Task: estimate the r²SCAN result for orthorhombic Na3AgO2 (#72).
Answer: net magnetization 0.00 Bohr magnetons per atom

Task: estimate the r2SCAN+U result for Ni2MoO4 (Cmmm).
Answer: calculated minimum vertical gap between the valence and conduction bands 1.39 eV

Q: What does HSEsol give for RbAs (P3121)?
A: The net magnetization is 0.00 Bohr magnetons per atom.

Task: estimate the r²SCAN result for GdPdPt2 (P4/mmm).
Answer: energy required to release solid Gd 3.43 eV/atom